Simulation summary

[HSE06 with spin-orbit coupling] AsTeSe2 (P1, No. 1): direct–fundamental bandgap difference ΔEg in HSE06 with SOC = 0.14 eV, HSE06 VBM valley splitting = 0.000 meV, Rashba contribution to the spin texture at the conduction band edge (HSE06) = 35 %
[r2SCAN] Ba4Hf3TiO12 (P4/mmm, No. 123): magnetic moment per atom = 0.00 μ_B/atom
[r2SCAN] InGaN2 (Pmc2_1, No. 26): bulk modulus B0 = 165 GPa
[r2SCAN] Ba2PdIn3 (Cm, No. 8): formation energy = -0.63 eV/atom